wurtzite BeO (P6$_{3}$mc), $\mathrm{Ru_{Be}}$ | HSE (remark: less sure for a partly filled d or f shell; the host's gap may be too narrow) | charge-state transition level (−/2−) referenced to the VBM: 7.72 eV | charge-state transition level (−/2−) under the CBM: 1.85 eV | charge-state transition level (2−/3−) referenced to the VBM: 8.01 eV | charge-state transition level (2−/3−) under the CBM: 1.56 eV | charge-state transition level (3−/4−) referenced to the VBM: 8.70 eV | charge-state transition level (3−/4−) under the CBM: 0.87 eV
iPrOH adsorbed on chlorinated monoclinic HfO2(-111), with 2.3 terminal Cl and 6.9 bridging Cl per nm², not dissociated, surface concentration 0.76E14 cm-2 | r²SCAN+rVV10 | total Bader charge summed over the adsorbate atoms, net of nuclear charge: 0.04 e | vacuum level shift ΔE$_{vac}$ due to adsorption: -0.68 eV
gaseous GeCl2(NEtMe), name: dichloro(ethylmethylamido)germanium | binary-encounter-Bethe (BEB) theory on Hartree-Fock orbitals with an ωB97M-V threshold (remark: not checked against measurements; its ionization threshold is unsure) | total electron impact ionisation cross-section at 70 eV: 19.0 Å² | total electron impact ionisation cross-section at 100 eV: 18.4 Å² | total electron impact ionisation cross-section at 200 eV: 14.4 Å² | total electron impact ionisation cross-section at 500 eV: 8.35 Å² | total electron impact ionisation cross-section at 1000 eV: 5.03 Å²
Si0.5Ge0.5(100)-(2×1), with one Cl on each dimer atom, etch step (*Ge)2GeCl2 + H(g) → (*Ge)GeHCl2 + *Ge• (H• breaking the Ge-Ge back bond; once the site has reacted with 1 Cl2), at a site where one Ge atom starts bonded to Cl at 2.14, Cl at 2.25, Ge at 2.43, Ge at 2.53 Å, 1.22 nm² cell | r²SCAN+rVV10 (remark: not checked against measurements; includes the strain of a crowded layer; one random arrangement of the alloy) | ΔE$_{rxn}$ (separated reactants → product): -2.24 eV
C54 TiGe$_{2}$ (Fddd), a < b < c | r²SCAN (remark: not checked against measurements) | a-axis Drude plasma energy squared: 26.6 eV² | ħ²ω_p² (Drude, E ∥ b): 25.1 eV² | ħ²ω_p² (Drude, E ∥ c): 24.2 eV²
amorphous Ga-Zn oxide (Ga:Zn = 2:1), O atom (neighbours Ga at 1.82 Å (which has 4 O), Ga at 1.86 Å (3 O), Zn at 2.00 Å (4 O); 2.72 Å from the defect) at an O vacancy (charge +1; the missing O was bonded to 2 Ga and 1 Zn; nearest metals Ga at 1.9 Å, Zn at 2.3 Å, Ga at 2.4 Å, Ga at 2.9 Å and Ga at 3.3 Å) | HSE06 on r²SCAN geometries (remark: not checked against measurements; a learned potential made the glass; this form is never the stable one in HSE06) | isotropic component of the ¹⁷O hyperfine tensor: -75.0 MHz | ¹⁷O hyperfine coupling A$_{xx}$ (smallest-magnitude principal value): -62.0 MHz | ¹⁷O hyperfine principal value (intermediate in magnitude): -63.0 MHz | largest-magnitude principal value of the ¹⁷O hyperfine tensor: -101 MHz
gaseous HfF4(PMe3), name: tetrafluoro(trimethylphosphine)hafnium | ωB97M-V//ωB97X-D3(BJ) (remark: the ion is at best metastable) | Hf 5d character of the excess-electron orbital in the relaxed anion: 42 % | Hf 6s character of the excess-electron orbital in the relaxed anion: 16 % | P 3p character of the excess-electron orbital in the relaxed anion: 8 % | F 2p character of the excess-electron orbital in the relaxed anion: 5 % | C 2p character of the excess-electron orbital in the relaxed anion: 4 % | excess-electron orbital weight outside the occupied free-atom shells (relaxed anion): 20 %
InGaZnO4 (P2/m), interstitial F, Ga and Zn ordered in rows, charge -1, Cs symmetry, atom: the defect's F, with 1 Ga, 2 Zn and 6 O as neighbours | r²SCAN | ω$_{E}$ (stiffest axis, all other atoms clamped): 468 cm^-1 | middle principal Einstein frequency of the atom with the rest of the lattice held fixed: 467 cm^-1 | lowest principal Einstein frequency of the atom with the rest of the lattice held fixed: 288 cm^-1
gas-phase reaction HfCl4 + SiH(OSiH3)3 → Hf(Si(OSiH3)3)Cl3 + HCl, second reactant: a molecular model of a hydride; surface modeled: silica | collision-limit rate theory on ωB97M-V//ωB97X-D3(BJ) (remark: not checked against measurements; no saddle was found, and the real rate may be far lower; the new group bends back onto the metal, which a surface may not allow; one step's saddle wasn't found in DFT) | upper bound on log10(k$_{∞}$/cm³ molecule⁻¹ s⁻¹) at 100 °C: -40.8 | upper bound on log10(k$_{∞}$/cm³ molecule⁻¹ s⁻¹) at 200 °C: -34.4 | upper bound on log10(k$_{∞}$/cm³ molecule⁻¹ s⁻¹) at 300 °C: -30.2 | upper bound on log10(k$_{∞}$/cm³ molecule⁻¹ s⁻¹) at 400 °C: -27.2
(110) face of silicon in which every outermost atom carries one hydrogen atom, reaction AsH3 → AsH2* + H* (opening one of the surface's Si-Si bonds), 1.25 nm² supercell | rev-vdW-DF2//r²SCAN+rVV10 (remark: not checked against measurements) | ΔE$_{r}$ for forming the adsorbed products from the non-interacting reactants: 0.11 eV
a random fcc Al0.917Ge0.083 alloy | r²SCAN | mean QTAIM (Bader) charge of Al: 0.11 e | mean QTAIM (Bader) charge of Ge: -1.20 e
free-standing SnO monolayer with Sn at the O site | r²SCAN+rVV10+SOC (remark: such values missed their lab check) | charge-state transition level (−/2−) referenced to the VBM: 2.68 eV | charge-state transition level (−/2−) under the CBM: 0.73 eV | ε(-1/-2) vs. vacuum: -3.18 eV
gas-phase dissociative electron attachment e⁻ + GaCl2(OtBu) → GaCl2 + OtBu⁻ | r²SCAN-D4//ωB97X-D3(BJ) (remark: not checked against measurements) | thermochemical onset at 0 K: 1.82 eV
methylated amorphous SiO$_{2}$ with 2.8 Si-CH$_{3}$/nm² and 1.4 OH/nm² (model of SiOCH), butyltrihydroxysilane adsorbed, 1.45 nm² supercell | r²SCAN+rVV10 (remark: one patch of a glass that a learned potential made; the slab may have a lower form) | closest O···H contact, O of the molecule to H of the surface: 1.71 Å | closest H···O contact, H of the molecule to O of the surface: 1.95 Å | net Bader charge of the adsorbed molecule: 0.01 e
a-InZnO (In:Zn = 5:1), In atom (bonded to 6 O at 2.09 to 2.37 Å), defect-free quenched configuration #2 | r²SCAN (remark: such values missed their lab check, which had only other elements; a learned potential made the glass) | C_Q(¹¹⁵In): -227 MHz | electric field gradient asymmetry parameter: 0.03
V + Co system (two neutral atoms in free space), state: lowest found, energy reference: free atoms | scalar-relativistic Hartree-Fock (remark: not checked against measurements) | pair interaction energy at an interatomic distance of 0.5 Å: 1081.5 eV | pair interaction energy at an interatomic distance of 0.6 Å: 544.2 eV | pair interaction energy at an interatomic distance of 0.7 Å: 293.5 eV | pair interaction energy at an interatomic distance of 0.8 Å: 169.7 eV | pair interaction energy at an interatomic distance of 0.9 Å: 102.3 eV | pair interaction energy at an interatomic distance of 1 Å: 63.25 eV
(0001) slab in vacuum with 3 cation layers cleaved from bulk wurtzite AlN (space group P6_3mc), 3 H⁺ on the negative surface balanced by as many OH⁻ on the positive surface, adsorbed in a 33 Å² (2×2) cell | r²SCAN+rVV10 (remark: not checked against measurements; rough, as the bare film leaves this phase) | E(products) − E(reactants) per pair of charges put on the faces when the bare slab takes up H$_{2}$O: -2.954 eV
appearance of Br⁺ from gaseous CrBr$_{2}$ under electron impact (co-products: CrBr + 2 e⁻) | CCSD(T)//ωB97X-D3(BJ) (remark: not checked against measurements) | thermochemical onset at 0 K: 14.95 eV
bare W(110) surface, methoxo(methyl)bis(methylcyclopentadienyl)hafnium adsorbed on a full inhibitor layer of ethanol (bound by EtOH → C2H5O* + ½ H2; 6.7 per nm²), 1.48 nm² supercell | transition-state theory on rev-vdW-DF2//r²SCAN+rVV10 (remark: not checked against measurements; with estimated vibrations) | lg(k$_{des}$/s⁻¹), molecular desorption, T = 150 °C: 12.4
SiCl$_{3}$CH$_{2}$CHCH$_{2}$* → CH$_{2}$CHCH$_{2}$* + SiCl$_{3}$* on Si-terminated IrSi(011) (b < a < c) | r²SCAN+rVV10//rev-vdW-DF2 (remark: the same calculation in rev-vdW-DF2 missed its lab check) | activation energy from the adsorbed reactant: 1.61 eV | E$_{TS}$ − E(gas-phase reactant): 0.01 eV
aqueous SiH(GeH$_{3}$)F-GeH$_{3}$ + OH⁻ reaction (Si–Ge cleavage, SiGe cluster model), extra explicit waters: 3, etchant: 1 M, mechanism: associative | LC-ωPBE-D3(BJ)/SMD//B3LYP-D4 (remark: this method missed its lab check; in ωB97M-V/SMD it lies below a neighboring minimum, so is no barrier from that side) | relative Gibbs free energy of TS1 (Si-O bond forming and 2 H transfers, 25 °C, separated reactants set to zero): 35.3 kJ mol⁻¹
the reaction N2* → 2 N* on Mo(110) precovered with 10.7 O per nm², 1.12 nm² cell | harmonic transition-state theory on r²SCAN+rVV10//rev-vdW-DF2 (remark: the same calculation in rev-vdW-DF2 missed its lab check on clean surfaces' barriers; the layer has a lower arrangement that the search missed; the barrier may be far too high, as the path may not begin at the reactant's lowest pose; the layer rearranges into a higher form than its reference, and a lower one may exist) | log10(k$_{f}$/s⁻¹) at 200 °C: -0.4 | log10(k$_{f}$/s⁻¹) at 300 °C: 1.7 | log10(k$_{f}$/s⁻¹) at 400 °C: 3.1 | log10 of the reactive uptake coefficient at 300 °C, excluding site blocking by the layer: -7.6
gaseous PbF⁻, triplet, anion of: lead monofluoride | PBE0-D3(BJ)//ωB97X-D3(BJ) (remark: the singlet is spin-contaminated, so the true gap is probably about twice this) | E(singlet) − E(triplet): 0.23 eV
H$_{2}$O adsorbed on clean tetragonal W$_{2}$N(001) (β-Mo$_{2}$N type), not dissociated, surface concentration 0.68E14 cm-2 | r²SCAN+rVV10 (remark: this method missed its lab check; the surface is metastable, as it has a lower form) | E$_{ad}$ (negative values indicate attraction to the surface): -1.05 eV